First-principles data

CsAu3S2 (space group P-3m1) | r2SCAN+rVV10 | V_zz(Au): -47.0 ×10²¹ V/m² | Au-site field-gradient asymmetry parameter: 0.14
Sr5Ag2Au (space group I4/mcm) | r²SCAN | V_zz(Au): -14.3 ×10²¹ V/m² | Au-site field-gradient asymmetry parameter: 0.00 | magnitude of e²qQ/h at the Au site: 189 MHz | max. NQR freq. (Au): 94.5 MHz
Tl3BiSb2Te6 (space group C2/m, monoclinic) | r2SCAN+rVV10 | V_zz(Bi): -1.48 ×10²¹ V/m² | Bi-site field-gradient asymmetry parameter: 0.16 | magnitude of e²qQ/h at the Bi site: 15.1 MHz | max. NQR freq. (Bi): 2.51 MHz | V_zz(Sb): -0.71 ×10²¹ V/m² | Sb-site field-gradient asymmetry parameter: 0.09
Y3ZnGa (space group Cmcm, orthorhombic) | r²SCAN | V_zz(Zn): -0.69 ×10²¹ V/m² | Zn-site field-gradient asymmetry parameter: 0.01 | magnitude of e²qQ/h at the Zn site: 2.04 MHz | max. NQR freq. (Zn): 0.612 MHz | Ga-site field-gradient asymmetry parameter: 0.01
RhPd3Pt4 (space group I4/mmm, tetragonal) | r²SCAN | V_zz(Pt): -0.64 ×10²¹ V/m² | Pt-site field-gradient asymmetry parameter: 0.75
VNi6Ir2 (space group C2/m, monoclinic) | r²SCAN | V_zz(Ir): -9.40 ×10²¹ V/m² | Ir-site field-gradient asymmetry parameter: 0.33
Mg3PdPt (space group Cmcm, orthorhombic) | r²SCAN | V_zz(Pd): -0.44 ×10²¹ V/m² | magnitude of e²qQ/h at the Pd site: 7.09 MHz | max. NQR freq. (Pd): 2.13 MHz | V_zz(Pt): -4.26 ×10²¹ V/m² | Pt-site field-gradient asymmetry parameter: 0.04
PrPtSn (space group Pnma) | r²SCAN | V_zz(Pt): 9.09 ×10²¹ V/m² | Pt-site field-gradient asymmetry parameter: 0.67